Simulation summary

According to r2SCAN+rVV10 with HSE06 band edges, I4/mmm SrGa4(112) on I4/mmm Sr2ZnN2(001) (remark: this method failed a lab check: a barrier's change between two metals on one substrate) has a Schottky barrier to the conduction band of 0.62 eV and a Schottky barrier to the valence band of 1.00 eV.
At the r2SCAN+rVV10 with HSE06 band edges level, MgPd(110) on an AgGaS₂(110) substrate (remark: this method failed a lab check: a barrier's change between two metals on one substrate) shows a Schottky barrier to the conduction band of 0.76 eV and a Schottky barrier to the valence band of 1.51 eV.